Calculated properties

- hexagonal YRh6Si4 (yttrium rhodium silicide) (space group P-6m2, hexagonal): AM05 electronic density of states near the Fermi level (within about 0.4 eV) 0.376 states/eV per atom
- tetragonal Zr3Pd2In intermetallic (space group P4/mmm, tetragonal), Ag(In) defect, 1 in every 4 substituted: r2SCAN electronic density of states near the Fermi level (within about 0.4 eV) 0.928 states/eV per atom
- cubic Rh2ZnGe (rhodium zinc germanide) (space group Fm-3m, cubic), neutral V(Ge) defect, supercell of 32 atoms: LDA electronic density of states near the Fermi level (within about 0.4 eV) 0.279 states/eV per atom
- rhombohedral Bi3Se4 (bismuth selenide) (space group R-3m, rhombohedral), Zr(Bi) defect (site 2 of 2), 1 in every 12 substituted: r²SCAN+D3(BJ) electronic density of states near the Fermi level (within about 0.4 eV) 0.503 states/eV per atom